Computed values

When the (11-1) surface of ZrNb3Mn8 (space group Cm) is calculated with r2SCAN, the surface formation energy is 2.27 J/m2. We ran r2SCAN on the orthorhombic ScVIr5SnB2(102) surface (space group #26) and found that its surface formation energy is 2.02 J/m2. When the tetragonal thorium gold arsenide Th4AuAs3(100) surface (space group #139) is calculated with r²SCAN+rVV10, the surface formation energy is 1.11 J/m2. When the (111) surface of Nd2TiVO6 (space group C2/m) is calculated with r2SCAN, the surface formation energy is 1.29 J/m2. We ran r2SCAN on the tetragonal intermetallic NbV5Hg2(100) surface (space group #115) and found that its surface formation energy is 2.02 J/m2. We ran r2SCAN on the rhombohedral K4HgCdAsP(10-11) surface (space group #160) and found that its surface formation energy is 0.20 J/m2. When the rhombohedral intermetallic Nb3V2Mn7(10-17) surface (space group #160) is calculated with r2SCAN, the surface formation energy is 2.47 J/m2. We ran r2SCAN on the (201) surface of YMgCu4 (space group Cmmm) and found that its surface formation energy is 1.34 J/m2. We ran r2SCAN on the (12-32) surface of Ni8Be3AlSi4 (space group R3) (no spin) and found that its surface formation energy is 2.11 J/m2. When the beta-Si3N4(10-10) surface (space group #176) is calculated with r2SCAN (remark: may be polar), the surface formation energy is 2.62 J/m2. Experimentally, Si3N4 (phase not stated) has a mean surface energy of 1.8 J/m² (clean powder). We ran r²SCAN+rVV10 on the tetragonal calcium promethium thallium nitride CaPm2TlN(110) surface (space group #123) and found that its surface formation energy is 1.25 J/m2. When the monoclinic K3LiSiO4(100) surface (space group #14) is calculated with r2SCAN, the surface formation energy is 0.46 J/m2. We ran r2SCAN on the (10-11) surface of CaBe5P4 (space group P63mc) (remark: may be polar) and found that its surface formation energy is 0.74 J/m2. We ran r2SCAN on the hexagonal ScMgCCl(0001) surface (space group #186) (remark: may be polar) and found that its surface formation energy is 0.70 J/m2. We ran r2SCAN on the cubic manganese cobalt rhodium antimonide MnCoRhSb(211) surface (space group #216) and found that its surface formation energy is 1.54 J/m2. When the hexagonal titanium chromium arsenide TiCrAs(10-11) surface (space group #189) (non-spin-polarized) is calculated with PBEsol (remark: perhaps lowered by a distortion), the surface formation energy is 2.00 J/m2. When the tetragonal intermetallic ScCoPdSn(001) surface (space group #129) is calculated with PBEsol, the surface formation energy is 1.56 J/m2. When the cubic lead nickel oxide Pb2Ni3O9(211) surface (space group #197) is calculated with r2SCAN, the surface formation energy is 0.80 J/m2. We ran r2SCAN on the (210) surface of AgInS2 (space group Pna21) and found that its surface formation energy is 0.46 J/m2. When the cubic intermetallic Ti3NbCo8Al4(211) surface (space group #221) is calculated with PBEsol, the surface formation energy is 2.72 J/m2. When the (11-22) surface of CoTe (space group P63/mmc) is calculated with r2SCAN, the surface formation energy is 0.62 J/m2. When the NiAs-type VTe(11-20) surface is calculated with r2SCAN, the surface formation energy is 1.02 J/m2. When the tetragonal vanadium gallium antimonide V5GaSb2(101) surface (space group #140) is calculated with r2SCAN (remark: may be polar), the surface formation energy is 1.46 J/m2. We ran r2SCAN on the orthorhombic zirconium molybdenum nitride ZrMoN2(012) surface (space group #62) and found that its surface formation energy is 2.17 J/m2. When the (210) surface of CoRhIn2 (space group Fm-3m) is calculated with r2SCAN, the surface formation energy is 1.49 J/m2. We ran r2SCAN on the rhombohedral lithium lanthanum arsenide Li6LaAs3(0001) surface (space group #160) and found that its surface formation energy is 0.43 J/m2. When the (20-1) surface of Mn2IF3 (space group C2) is calculated with r²SCAN+U, the surface formation energy is 0.14 J/m2. When the rhombohedral rubidium manganese chloride Rb4MnCl6(11-23) surface (space group #167) is calculated with r²SCAN+U+rVV10, the surface formation energy is 0.35 J/m2. We ran r2SCAN on the trigonal lithium nickel copper nitride Li6Ni2CuN3(10-10) surface (space group #164) and found that its surface formation energy is 0.50 J/m2. We ran r²SCAN+rVV10 on the tetragonal potassium tantalum molybdenum oxide KTaMoO6(110) surface (space group #100) and found that its surface formation energy is 1.00 J/m2. When the monoclinic KSiC11NF6(010) surface (space group #6) (alternative slab cut) is calculated with r²SCAN+rVV10 (remark: may be polar), the surface formation energy is 0.63 J/m2. We ran r²SCAN+rVV10 on the monoclinic intermetallic Mn2HgSn(22-1) surface (space group #12) and found that its surface formation energy is 0.92 J/m2.